Computed values

According to r²SCAN, initial state alone, wurtzstannite Cu$_2$CdGeS$_4$ (element: Cu) has a mean initial-state estimate of the Cu 2p3/2 binding energy of 931.33 eV and a range of the initial-state estimates of Cu 2p3/2 over the sites of 0.00 eV. At the r²SCAN+rVV10 level, the O1 Sc2 Zr1 (110) surface [No. 65] shows a surface energy of 1.80 J/m2. At the r²SCAN+rVV10 level, Se3 Te1 Y4 [No. 194] shows a magnetic moment of 0.00 μB/atom. According to r²SCAN+U, Bi1 Cr3 O28 P8 Zn4 [No. 1] has a density of 4.34 g/cm³ and an energy above competing phases of 74 meV/atom.